Computed values

Q: What does GGA-PBEsol give for InB2NSb2 (#8)?
A: The volume is 18.0 Å³ per atom.

Task: estimate the r²SCAN result for tetragonal yttrium niobate (-2% equibiaxial strain in (001)).
Answer: strain component in the direction normal to (001) 1.388 %

Q: What does optB88-vdW give for Al4Ni3Ag (#115) (under uniaxial strain of +1.6% in the [001] direction)?
A: The mean density of states in a window of roughly ±0.2 eV centred on E_F is 0.330 states/eV per atom.

Task: estimate the rev-vdW-DF2 result for NbSn4S8Se2 (P3m1).
Answer: volume 22.8 Å³ per atom